Calculated properties

RbLiS (space group P4/nmm) by TDDFT on the F centre (PBE0, in an embedded cluster) → mean energy of the F centre's absorption band by TDDFT 2.62 eV, photon energy of the lowest part of the F centre's band by TDDFT 2.448 eV, splitting of the F centre's band by TDDFT 0.26 eV
Sr₂TeS (space group R3̄m) by TDDFT on the F centre (PBE0, in an embedded cluster) → mean energy of the F centre's absorption band by TDDFT 2.17 eV, photon energy of the lowest part of the F centre's band by TDDFT 1.80 eV, splitting of the F centre's band by TDDFT 0.55 eV
Li₂BrCl (space group R3̄m) by TDDFT on the F centre (PBE0, in an embedded cluster) → mean energy of the F centre's absorption band by TDDFT 3.26 eV, photon energy of the lowest part of the F centre's band by TDDFT 3.00 eV, splitting of the F centre's band by TDDFT 0.40 eV
antifluorite Na2S (space group Fm-3m) by TDDFT on the F centre (PBE0, in an embedded cluster) → mean energy of the F centre's absorption band by TDDFT 2.53 eV, photon energy of the lowest part of the F centre's band by TDDFT 2.53 eV, splitting of the F centre's band by TDDFT 0.00 eV